Simulation summary

clean Si(001)-2×1, neutral Ga atom on Si's site, 2.36 nm² cell / rev-vdW-DF2//r²SCAN+rVV10 (remark: r2SCAN+rVV10 missed its lab check; includes a rearrangement of the surface; may include the trapping of the dopant's carrier) / E_seg(9→4), site below a dimer row, negative = favourable: -0.18 eV